Computed values

AlYSc2N4 in P4mm (on the lattice of Sc2InAlN4) was studied in DFT-HSE06 (remark: without LO-TO splitting), where its highest-frequency Γ mode without LO–TO splitting equals 840 cm^-1.

CrV7 in I4/mmm (+3% biaxial strain in the (001) plane) was studied in DFT-HSE06 (remark: without LO-TO splitting), where its highest-frequency Γ mode without LO–TO splitting equals 313 cm^-1.

Within PET-OMat-S (machine-learned potential), Nb2ScSi in P4/mmm (remark: without LO-TO splitting) is found to have a highest-frequency Γ mode without LO–TO splitting of 338 cm^-1.

CdCa4SrSe6 in C2/m was studied in DFT-HSE06 (remark: without LO-TO splitting), where its highest-frequency Γ mode without LO–TO splitting equals 233 cm^-1.

MoSrSe4 in I4_1/a was studied in DFT-r2SCAN (remark: without LO-TO splitting), where its highest-frequency Γ mode without LO–TO splitting equals 352 cm^-1.

Within DFT-r2SCAN, Li5HF4 in R-3m (+2% biaxial strain in the (0001) plane) (remark: without LO-TO splitting) is found to have a highest-frequency Γ mode without LO–TO splitting of 1100 cm^-1.

Cu3Pt in Cmmm was studied in DFT-r2SCAN (remark: without LO-TO splitting), where its highest-frequency Γ mode without LO–TO splitting equals 257 cm^-1.

GaAgFr2F6 in Fm-3m (-0.75% biaxial strain in the (111) plane) was studied in PET-MAD-S 1.6 (machine-learned potential) (remark: without LO-TO splitting), where its highest-frequency Γ mode without LO–TO splitting equals 465 cm^-1.